First-principles data

[r²SCAN] D019 WIr3 [P63/mmc], (10-13) surface: work function = 4.93 eV